crystal & space group & theory & calculated Kane energy of the transition across the least direct gap [eV] \\
\hline
diindium pentatelluride(I) & - & r2SCAN+rVV10 & 0.36 \\
InTiO(PO4) & Pna21 & r2SCAN+rVV10 & 0.01 \\
KAu$_{3}$Te$_{2}$ & P$\bar{3}$m1 & r2SCAN+rVV10 & 2.42 \\
Ba$_{2}$PoO$_{4}$ & I4/mmm & r²SCAN & 2.88 \\